{"compound": "Cu4Pd8La", "space_group": "#139", "method": "r²SCAN", "color coordinate L*": 78, "CIELAB a*": 2, "color parameter b*": 2, "chroma in the CIE L*a*b* colour space": 3}